First-principles data

| Crystal | System | Method | Remark | Quadrupole coupling constant C_Q(²⁷Al) [MHz] | N↑ − N↓ in the atom's Voronoi cell [electrons] |
|---|---|---|---|---|---|
| w-aluminium nitride | complex formed by a substitutional sulfur impurity at the nitrogen site and a substitutional zirconium impurity at the aluminum site (S_N–Zr_Al), charge -1, spin 1/2, about C1 symmetry, nucleus: Al with 3 N at 1.85 to 1.87 Å and 1 S at 2.18 Å, 3.77 Å from the atom with the most spin | DD-PBE0 on HSE06 geometries | the ground state is unsure | 7.74 | 0.013 |